## intermetallic Mg₅Pd₄Pt in P4/mmm, no. 123, +1.12% [100]/[001] shear strain
mBEEF results
computed VBM–CBM gap: 0.00 eV

## Ga₂Al₂P₃Sb in R3m, no. 160
GW (G0W0@HSE06) results
computed VBM–CBM gap: 1.23 eV

## TlZnSbBr6 in P312, on the lattice of TlCdSbBr6
DD-r2SCANH results
computed VBM–CBM gap: 4.01 eV

## Li₂BeSiTe₄ in P1, no. 1, (001) biaxial strain, ε = +1.5%
PBEsol+D3 results
computed VBM–CBM gap: 0.52 eV

## Y4GaInN6 in C2/m
GW (G0W0@r2SCAN) results
computed VBM–CBM gap: 1.94 eV

## BaCuSeO₆ in P312, no. 149
PBEsol+DMFT results
computed VBM–CBM gap: 0.00 eV

## manganese tungsten oxide Mn₃WO₆ in R3̄, no. 148, -1.5% [112̄0] uniaxial strain
rSCAN results
remark: not the ground state
computed VBM–CBM gap: 1.01 eV

## BaNiTe2O8 in R-3
HSE06 hybrid DFT results
computed VBM–CBM gap: 2.98 eV